Formula	Space group	System	Theory	Remark	Result
Rb2SCl4	I4/mmm, No. 139	-	rSCAN	doubtful	hole mass (harmonic mean over directions) 8.153 m_e
YZr2Ge4	Immm	-	HSE	-	formation energy -0.7 eV/atom
As2Se3	-	sheet, +2.4% biaxial strain in its plane	r²SCAN	without LO-TO splitting	highest zone-center phonon 261 cm-1
FePS4	C2/m	on the lattice of FePSe4	PBEsol+DMFT	-	calculated band gap 0.0 eV
Sc2CrAu9	P4/mmm	-	GGA-PBEsol	-	formation energy -0.3 eV/atom
intermetallic TiNb3W3Al	R3, No. 146	-0.75% strain applied along the [11-20] axis	GGA-PBEsol	-	volume 16 Å³/atom
cubic Laves phase ScNi2	-	under an applied pressure of 10 GPa	GGA-PBEsol	without LO-TO splitting	highest zone-center phonon 383 cm-1
BaSbTe2F	C2/m, No. 12	-	rVV10	-	formation energy -1.6 eV/atom
ordered Mg0.5Cd0.5S0.75Se0.25	Pmm2, No. 25	-	HSE	-	formation energy -1.1 eV/atom
W2Mo2Se3Te5	P3m1	-	r2SCAN+rVV10	-	lattice constant a 3.454 Å; lattice constant c 27.58 Å; density 8.358 g/cm³; mean distance to the nearest neighbour 2.635 Å; shortest distance from W to its first shell of neighbours 2.558 Å; longest distance from W to its first shell of neighbours 2.720 Å
intermetallic ScV2	P6/mmm, No. 191	(0001) in-plane biaxial strain of +1%	HSE	-	volume 16 Å³/atom
W3PtS6Se2	P3m1, No. 156	constrained to the Zr3PtS6Se2 lattice	HSE	-	calculated band gap 0.0 eV
WPtS3Te	P3m1, No. 156	-	rev-vdW-DF2	-	density of states within about 0.2 eV of the Fermi level 0.450 states/eV per atom
TiCo4Pt	F-43m	-1% biaxial strain in the (111) plane	EAM (force field)	-	energy relative to the unstrained cell 2.735 meV/atom; mean in-plane stress, positive in tension -3.545 GPa
WPt2Cd	P4/mmm	-	LDA	-	formation energy -0.3 eV/atom
Li2SOH2	Pm	-	BEEF-vdW	-	energy relative to the Pmn21 order 20.50 meV/atom